When the (01-12) surface of ThIr3 in R-3m is calculated with r2SCAN meta-GGA, the surface energy is 2.1 J/m².

We ran r2SCAN meta-GGA on the (151) surface of YMnB in No. 63 and found that its surface energy is 0.9 J/m².

When the (01-15) surface of FeRh4Si2 in No. 166 is calculated with r2SCAN meta-GGA, the surface energy is 2.0 J/m².

When the (112) surface of YMnIr in Imma is calculated with r2SCAN meta-GGA, the surface energy is 1.8 J/m².

When the (130) surface of Mg2ZnO3 in No. 71 is calculated with r2SCAN meta-GGA, the surface energy is 1.0 J/m².

When the (11-22) surface of Mo2Co3Si in No. 194 (treated as non-magnetic) is calculated with GGA-PBEsol, the surface energy is 3.1 J/m².

When the (11-24) surface of ScVB4 in P6/mmm is calculated with GGA-PBEsol, the surface energy is 3.2 J/m².

When the (100) surface of Sr4GeN4 in P21/c is calculated with r2SCAN meta-GGA, the surface energy is 0.9 J/m².

We ran r2SCAN meta-GGA on the (0001) surface of Cu3TeS3Cl in No. 160 (remark: may be polar) and found that its surface energy is 0.3 J/m².

When the (201) surface of PtBiSb in No. 198 is calculated with r2SCAN meta-GGA, the surface energy is 0.8 J/m².

When the (0001) surface of Co3Ni in No. 194 is calculated with r2SCAN meta-GGA, the surface energy is 2.4 J/m².

We ran r2SCAN+rVV10 on the (201) surface of Sr3GaAlP4 in C2 and found that its surface energy is 0.8 J/m².

When the (021) surface of Zr2Co3Si5 in No. 72 is calculated with r2SCAN meta-GGA, the surface energy is 2.0 J/m².

We ran r2SCAN+rVV10 on the (100) surface of NbBe in No. 221 and found that its surface energy is 2.5 J/m².

We ran r2SCAN+rVV10 on the (101) surface of Pd4Se in P-421c and found that its surface energy is 1.5 J/m².

When the (102) surface of YPd2Si2 in No. 139 is calculated with r2SCAN meta-GGA, the surface energy is 1.5 J/m².